Calculated properties

formula, theory, remark, thermochemical threshold energy at 0 K [eV]
gas-phase dissociative electron attachment e⁻ + MoOCl(OiPr) → MoOCl + OiPr⁻, CCSD(T)//ωB97X-D3(BJ), not checked against measurements; some of this molecule's thresholds have a large triples correction, 2.47